DFT results

An O atom (bonded to 2 In and 1 Ga; 3.61 Å from the defect) at interstitial H (charge -1; as a hydroxyl; nearest metals Ga at 2.2 Å, Zn at 2.4 Å, In at 2.7 Å, Ga at 2.8 Å and Zn at 2.9 Å) in reduced-density amorphous InGaZnO4 (ρ = 5.53 g cm⁻³) was studied in LAK on r2SCAN geometries (remark: such values missed their lab check; a learned potential made the glass; metals trap two of the electrons, and in HSE06 such forms are almost never as stable as charge +1; includes a lasting rearrangement of the glass), where its quadrupole coupling C_Q of ¹⁷O equals 5.45 MHz.